First-principles data

- Ru(acac) adsorbed on Ru(0001), acac: acetylacetonate: optB88-vdW//rev-vdW-DF2 (remark: the same calculation in rev-vdW-DF2 missed its lab check) formation energy taking Ru(s), CH4(g), H2O(g) and H2(g) as the reference states 4.82 eV